Calculated properties

crystal	system	functional	remark	result
bcc Mo Σ9 (221)[11̄0] symmetrical tilt grain boundary containing Zn	solute concentration per unit boundary area: 1.12 nm⁻²	RPBE	the same calculation in r2SCAN missed its lab check	minimum segregation energy over all sites, relative to the most stable bulk Mo site (negative if bound) -0.82 eV
N on O's site in amorphous In-Ga-Zn oxide (In:Ga:Zn = 2:3:1)	at an O site originally bonded to Ga at 1.85 Å, Ga at 2.02 Å, In at 2.09 Å	HSE06 (relaxed in HSE06)	a learned potential made the glass; not checked against measurements, and a related check on crystals missed; one site in one model	donor level (+1/0) below Ec 0.44 eV; donor level (+1/0) above Ev 2.25 eV